Computed values

| Crystal | Symmetry | System | Theory | Remark | E$_{form}$ [eV atom⁻¹] |
|---|---|---|---|---|---|
| scandium orthotantalate | P2/m | 2D sheet, 1 layer thick | rVV10 | - | -3.09 |
| Y5PtS4 | I4/mmm | - | SevenNet-l3i5 (machine-learned potential) | - | -1.82 |
| La$_{5}$YSb$_{6}$ | C2/m | - | r2SCAN+SOC | doubtful: it includes the strain energy of another functional's geometry | -1.51 |
| Y$_{2}$Fe$_{2}$CSi$_{2}$ | C2/m | - | DFT (LDA) | doubtful: it includes the strain energy of another functional's geometry | -0.82 |
| Sr$_{4}$LiAg$_{3}$Te$_{4}$F$_{4}$ | I-42m | - | GAM | doubtful: it includes the strain energy of another functional's geometry | -1.84 |
| ordered Mn$_{2}$Zr$_{0.5}$Ti$_{0.5}$Se$_{4}$ | P-1 | - | DFT-r2SCAN | - | -1.09 |
| Sc3PdO | I4/mcm | - | DFT-HSE06 | doubtful: it includes the strain energy of another functional's geometry | -1.73 |
| Ba$_{2}$Mg$_{6}$Si$_{3}$ | P-62m | - | DFT-HSE06 | doubtful: it includes the strain energy of another functional's geometry | -0.26 |
| SrIrGaO6 | P312 | - | SevenNet-0 (machine-learned potential) | - | -1.48 |
| Ba$_{2}$GaSnAs | P2$_{1}$/m | - | DFT-r2SCAN | - | -0.93 |
| BaAgGaGe2 | I-4m2 | - | DFT-HSE06 | doubtful: it includes the strain energy of another functional's geometry | -0.37 |
| W2MoCrN4 | P-62m | - | DFT-PBEsol | - | -0.49 |